Simulation summary

Task: estimate the r2SCAN result for Au on Ga's site in GaAl3P4 (P-43m) (an ordered alloy) (remark: this charge state isn't settled).
Answer: shortest Au–P bond length, q = +1 2.45 Å, off-centre displacement of the Au atom at charge +1 0.01 Å, shortest Au–P bond length, q = 0 2.41 Å and off-centre displacement of the Au atom at charge 0 0.13 Å